First-principles data

[r²SCAN] zinc-blende ZnSe in F-43m, vacancy of Se next to a vacancy of Zn, in its lowest form at each charge (remark: not checked against measurements): algebraically smallest eigenvalue of P_ij, the elastic dipole tensor, in the -2 charge state with E_F at the valence-band edge (positive if the crystal expands) = -18.8 eV, P_2 (principal elastic dipole components ordered P_1 ≤ P_2 ≤ P_3, positive = expansive), q = -2, E_F = E_VBM = -18.8 eV, maximum eigenvalue of the elastic dipole tensor P_ij for q = -2 and E_F = E_VBM (positive = expansive) = -11.6 eV
[r²SCAN] a-InGaZnO (In:Ga:Zn = 3:1:2), O atom (bonded to 4 In; 3.91 Å from the defect) at interstitial H (charge -1; as H on metal; nearest metals In at 1.9 Å, In at 2.0 Å, Zn at 2.3 Å, Zn at 2.8 Å and In at 3.2 Å) (remark: such values missed their lab check; a learned potential made the glass; usually not the lowest form at this charge): ¹⁷O NMR quadrupolar coupling parameter C_Q = 4.41 MHz, quadrupolar asymmetry parameter η_Q = 0.28
[transition-state theory with Eckart tunneling on PBE0-D3(BJ)//ωB97X-D3(BJ)] gas-phase reaction SiH2ClOCH3 + CH3OH → SiH2(OCH3)2 + HCl (remark: the same calculation in ωB97M-V missed its lab check on rates; part of the path wasn't followed, so the barrier may be higher): log₁₀ of the rate coefficient in cm³ molecule⁻¹ s⁻¹ at 100 °C in the high-pressure limit = -21.4, log₁₀ of the rate coefficient in cm³ molecule⁻¹ s⁻¹ at 200 °C in the high-pressure limit = -20.0, log₁₀ of the rate coefficient in cm³ molecule⁻¹ s⁻¹ at 300 °C in the high-pressure limit = -19.1, log₁₀ of the rate coefficient in cm³ molecule⁻¹ s⁻¹ at 400 °C in the high-pressure limit = -18.4
[r2SCAN+rVV10 on rev-vdW-DF2 geometries] clean Cu(110), ordered monolayer of the carboxylic acid C5H10O2 (R-COOH → RCOO* + ½ H2, R = butyl) (remark: this kind of calculation missed its lab check): surface density that minimises the energy per adsorbed molecule (3.72, 4.46 and 5.58 compared) = 4.46 molecules/nm²
[r2SCAN+rVV10 with HSE06 band edges] Al2SbAs in P-4m2, Li on Al's site, an ordered alloy, in the growth that favours it most, with chemical potentials relative to the elements of -1.01 eV for Li and -0.48 eV for Al (remark: not checked against measurements): charge-state -1 formation energy (E_F at the VB maximum) = 2.21 eV, charge-state -2 formation energy (E_F at the VB maximum) = 3.04 eV, formation energy (E_F = E_g/2) = 1.54 eV
[optB88-vdW//rev-vdW-DF2] reaction Ir(MeCp)(cod)* + O* → Ir(cyclo[C(CH2)CHCHCHCH])(cod)* + OH* on Ir(111) precovered with 7.4 O per nm², 1.61 nm² cell, cod: 1,5-cyclooctadiene (remark: the same calculation in rev-vdW-DF2 missed its lab check on clean surfaces' barriers; includes a transfer of charge that depends on the cell, and is probably overstated; the barrier may be too high, as the path starts above the reactants' lowest state): reaction barrier referenced to the separately adsorbed reactants = 1.05 eV
[r²SCAN] monoclinic HfO2 in P21/c, La on Hf's site next to Sn on Hf's site, in its lowest form at each charge (remark: not checked against measurements): charge-state -1 relaxation volume, Fermi level pinned to the valence band edge = 16.5 Å3, relaxation volume for q = -1, E_F at the CBM = 15.7 Å3, linear strain dependence of the formation energy under in-plane biaxial tension on (001), defect charge -1, Fermi level pinned at the valence band edge = -250 meV/%, first derivative of the defect formation energy with respect to tensile strain, [100] uniaxial stress, q = -1, Fermi level pinned at the top of the valence band = -133 meV/%
[rev-vdW-DF2] clean hexagonal La2O3(0001) slab, ordered monolayer of the carboxylic acid C5H10O2 (R-COOH → RCOO* + H*, R = butyl, H* on a surface anion), packing density 2.99 molecules/nm², 2 per supercell (remark: this kind of calculation missed its lab check; such changes were mostly too negative; includes a rearrangement of the surface): work function shift ΔΦ on coating (vacuum-level step, excluding band bending) = -0.91 eV
[ωB97X-D3(BJ)] gaseous Co(Me-amd)I, Me-amd: N,N'-dimethylacetamidinate: net dipole moment = 6.53 D
[rev-vdW-DF2] Pb/1H-TaS2 monolayer with one upper-face S monovacancy (one Pb atom, no substrate), in its adsorbed configuration, reached from the upper face: minimum Pb–S distance = 3.03 angstrom
[ωB97X-D3(BJ)] gaseous Ti(OMe)3(OSiMe3), name: trimethoxo(trimethylsiloxo)titanium: Hirshfeld charge on Ti = 0.68 e, Hirshfeld charge summed over the atoms of a single methoxo ligand = -0.16 e, Hirshfeld charge on the OSiMe3 ligand = -0.21 e
[LAK on r2SCAN geometries] amorphous In-Ga-Zn oxide (In:Ga:Zn = 2:1:2), O atom (bonded to 1 In, 1 Ga and 1 Zn; 3.24 Å from the defect) at interstitial H (charge -1; as H on metal; nearest metals Zn at 1.7 Å, Ga at 2.0 Å, Zn at 2.0 Å, Ga at 3.1 Å and Zn at 3.2 Å) (remark: such values missed their lab check; a learned potential made the glass; usually not the lowest form at this charge): ¹⁷O NMR quadrupolar coupling parameter C_Q = 4.66 MHz
[HSE06//r2SCAN+rVV10] β-Si3N4(0001) with 6.0 OH and 6.0 NH per nm², after replacing 6.0 OH per nm² by Br, reaction OH(surface) + 1/2 Br2(g) → Br(surface) + 1/2 O2(g) + 1/2 H2(g), 1.50 nm² surface cell (remark: not checked against measurements; the starting surface has a lower form): avg. reaction energy, zero to current coverage = 2.44 eV
[HSE06] cubic BP, Au interstitial (Au_{i}) (remark: a lower state may be missing; spin-orbit coupling matters here, and is left out; less sure for a partly filled d or f shell; a charge may not be stable; this method missed its lab check): transition level ε(+/0) measured from the VBM = 1.45 eV, transition level ε(+/0) measured down from the CBM = 0.51 eV
[ωB97X-D3(BJ)] pre-reactive complex for gas-phase ligand exchange between GaH(CH3)2 and BH3 to form GaH2(CH3) and BH2CH3, singlet state: r_B–C (bond formed during the reaction) = 3.50 angstrom, bond order (Mayer) of the B–C bond formed on going from reactants to products = 0.00
[r²SCAN] a-InGaZnO (In:Ga:Zn = 1:1:4), In atom (bonded to 4 O; to 5 O without the defect; 3.25 Å from the defect) at an O vacancy holding one H (charge -1; as H on metal; the missing O was bonded to 1 Ga and 2 Zn; nearest metals Zn at 1.4 Å, Ga at 1.8 Å, Zn at 2.0 Å, Zn at 3.4 Å and In at 3.6 Å) (remark: such values missed their lab check, which had only other elements; a learned potential made the glass; it may ionize in a larger cell; metals trap two of the electrons, and in HSE06 such forms are almost never as stable as charge +1): ¹¹⁵In quadrupolar coupling constant C_Q = 213 MHz, quadrupolar asymmetry parameter η_Q = 0.34
[r2SCAN+rVV10] clean Mo(110), gain peak (mostly the C-O stretch of O bonded to C and two Mo; the higher in wavenumber of 2 such) in the infrared difference spectrum (after less before, reacting groups only, field normal to the surface, 20 cm-1 line width) of the step CoCp(CO)2 → Co(C5H5)(CO)* + CO*, cell area 1.1 nm² (remark: such values missed their lab check in r2SCAN+rVV10; the product may have lower forms): harmonic vibrational wavenumber ν̃ = 1370 cm-1
[LAK with a full core hole on r2SCAN geometries] amorphous oxide of In and Ga in the atomic ratio 3:1, O atom (of a hydroxyl; neighbours Ga at 1.94 Å (which has 4 O), In at 2.29 Å (5 O), In at 2.35 Å (6 O); H at 0.978 Å; 0.98 Å from the defect) at interstitial H (charge +1; as a hydroxyl; nearest metals Ga at 2.4 Å, In at 2.6 Å, In at 2.7 Å, In at 3.4 Å and In at 3.6 Å) (remark: such values missed their lab check; a learned potential made the glass): O K-edge onset energy relative to that of the same atom in the defect-free cell = 2.00 eV, O K-edge XAS centroid shift vs. the same atom in the defect-free structure = 0.84 eV
[r²SCAN] Si0.5Ge0.5(100)-(2×1) with one H on each dimer atom, then O added at 1.6 per nm², recoil ejection of SiHO from the surface, whole-group outward normal kick of SiHO (shared ligands counted), surface bonds 2 Si-Ge + 1 O-Si, Si depth 1.36 Å below the highest atom, 1.22 nm² cell at 0 K (remark: Bader's method divides the host's own bonds unreliably): net Bader charge of the kicked silicon atom prior to recoil = 1.71 e, mean Bader charge on the bonded Ge neighbors before the kick = 0.00 e, mean Bader charge on the bonded Si neighbors before the kick = 1.84 e
[RPBE ΔSCF on r2SCAN+rVV10 geometries] bare Pt(111), N atom (in N2; bonded to N) of reacted N2O (split into N2 (on Pt) and O (on Pt)), coverage 0.94 per nm² (remark: other products may be lower): BE(N 1s) relative to the Fermi edge with single-line experimental calibration = 399.24 eV
[LAK with a full core hole on r2SCAN geometries] a-InGaZnO4 cooled at a rate of 3 × 10¹² K/s, O atom (neighbours Ga at 1.84 Å (which has 4 O), Ga at 1.86 Å (4 O), In at 2.16 Å (5 O)), quenched sample no. 6, free of defects, convolved with a 1 eV broadening function, energies calibrated on the observed peak of ZnO (remark: not checked against measurements; a learned potential made the glass): O K-edge σ_abs at peak 1 of 3 = 1.09 Mb, O K-edge XANES peak height (absolute cross section, 2nd of 3 peaks) = 0.75 Mb, O K-edge absorption cross section at the 3rd of 3 peaks = 0.44 Mb
[HSE06 on r2SCAN+rVV10 geometries] SiGeSeTe monolayer of the SnS structure type whose top side carries Si and Te and whose bottom side carries Ge and Se, initialized with a polar distortion and relaxed (remark: not checked against measurements; another form is lower than the polar one): in-plane polarization P_2D = 447 pC/m, electrostatic potential difference (top vacuum minus bottom vacuum) = -0.240 V, effective charge per metal atom averaged over the polar displacement = 5.8 e
[ωB97X-D3(BJ)] reactant complex of the gas-phase insertion Ru(CH3)Cp(CO)2 + SiCl2 → Ru(SiCl2CH3)Cp(CO)2, singlet state: interatomic distance R(Ru-C) for the bond cleaved during the reaction = 2.14 angstrom, Ru-C Mayer bond order (bond broken by the reaction) = 0.94, r_Ru–Si (bond formed during the reaction) = 2.96 angstrom, bond order (Mayer) of the Ru–Si bond formed on going from reactants to products = 0.30, r_Si–C (bond formed during the reaction) = 4.83 angstrom, bond order (Mayer) of the Si–C bond formed on going from reactants to products = 0.00
[r²SCAN] fluorite CaF2, Hf interstitial migration, path: the lowest for long-range travel, charge +2 (remark: a rival form or path lies close; not checked against measurements): migration volume ΔV_m = ∂E_m/∂P = 11.2 Å3
[r2SCAN on r2SCAN+rVV10 geometries] bare anatase TiO2(101), C atom (bonded to 3 H and C; one of 2 alike) of intact adsorbed acetylacetone (enol), coverage 0.86 per nm²: ground-state q_Bader(C) = -0.01 e, Bader atomic charge q(C) in the core-hole final state, hole charge counted = -1.16 e, increase in the adsorbate's Bader electron population with the core hole (an overestimate of the charge transfer) = 0.09, initial-state C 1s CLS range over like atoms (max − min) = 0.26 eV
[r²SCAN] a-InGaZnO (In:Ga:Zn = 2:3:1), In atom (neighbours O at 2.05, 2.06, 2.14, 2.24, 2.48 and 2.55 Å; nearest metal Ga at 3.05 Å; 2.73 Å from the defect) at interstitial H (charge +1; as a hydroxyl; nearest metals Zn at 2.3 Å, Ga at 2.6 Å, In at 2.6 Å, In at 2.7 Å and Ga at 2.9 Å) (remark: not checked against measurements; a learned potential made the glass; without the cell's charged background, about 0.2 eV higher per unit of positive charge; with the core hole its sign may differ): ΔE_B(In 1s, initial state) with respect to the pristine-film In average = 0.21 eV, In 1s binding energy shift in the initial-state approximation, relative to the same atom without the defect = 0.37 eV
[harmonic transition-state theory on r2SCAN+rVV10//rev-vdW-DF2] the reaction CH3C(C)CH2* → CH2C(C)CH2* + H* on Al-terminated D023-ZrAl3(110) (remark: the same calculation in rev-vdW-DF2 missed its lab check on barriers): log10 k_f(200 °C) in s⁻¹ = 2.3, log10 k_f(300 °C) in s⁻¹ = 4.1, log10 k_f(400 °C) in s⁻¹ = 5.4, log10 of the reverse rate constant in s⁻¹ at 300 °C, per site at unit coverages = 3.2
[LC-ωPBE] an In dangling bond (backed by two As and one O) near the interface of HfO2 on In-terminated InAs(001), 0.3 Å into the InAs from interface 1, the upper cation-terminated (001) face of InAs against HfO2, total charge 0, reaction: among the atoms of In• + HF, a step that breaks As-In and F-H and forms As-H (remark: one path at one site in one model; a more direct path may be much lower; the start was held apart, and is no minimum; the path dips below its start; not checked against measurements): activation barrier in the forward direction = 0.34 eV
[r²SCAN] indium phosphide (InP) in F-43m, no. 216, ordered substitutional alloy with Cd occupying 1/8 of the In sites, In7CdP8 (F-43m), uncharged cell, pure shear stress on (111) along [11-2], other stresses zero (remark: on a k-mesh that may miss the band edges): theoretical HOMO–LUMO gap under 0% shear strain (zero if the impurity introduces free carriers) = 0.00 eV, theoretical HOMO–LUMO gap under 1.4% shear strain (zero if the impurity introduces free carriers) = 0.00 eV, theoretical HOMO–LUMO gap under 3.5% shear strain (zero if the impurity introduces free carriers) = 0.00 eV, theoretical HOMO–LUMO gap under 7% shear strain (zero if the impurity introduces free carriers) = 0.00 eV, theoretical HOMO–LUMO gap under 10.5% shear strain (zero if the impurity introduces free carriers) = 0.00 eV, theoretical HOMO–LUMO gap under 14% shear strain (zero if the impurity introduces free carriers) = 0.00 eV
[HSE06] C vacancy near the interface of SiO2 on the (1-100) face of 4H-SiC, 4H-SiC region, 2.1 Å from interface no. 2, 4 Si in the site's first coordination shell (remark: one site in one model; the defect moves or rebonds away from this site; this method missed its lab check; includes rebonding): E_opt(+2 → +1) above E_V of 4H-SiC = 2.50 eV, Franck-Condon shift in the final state of the +2 → +1 charge transition = 0.83 eV, E_opt(+1 → +2) above E_V of 4H-SiC = 0.78 eV, Franck-Condon shift in the final state of the +1 → +2 charge transition = 0.88 eV, mass-weighted displacement ΔQ between charge states +2 and +1 = 4.3 amu^½ Å
[HSE06] Si_2Ge≡Ge• dangling bond with added F, near the SiO2/relaxed Si0.5Ge0.5(001) interface, 0.9 angstroms inside the Si0.5Ge0.5 from interface 1 (remark: one site in one model; the passivant doesn't stay bonded at the defect; the defect moves or rebonds away from this site): net spin moment of the cell at charge -2 = 0.00 μ_B, F–Si bond length, the shortest bond of the F atom, in charge state -2 = 1.648 angstrom, Q(F) from IAO analysis, charge state -2 = -0.57 e
[PBEsol] an NbOI2-type monolayer of TiOF2, in a form with no polar shift, on the polar form's lattice (remark: not checked against measurements; the polar form is unstable): energy referenced to the polar configuration = 208.44 meV per 8-atom cell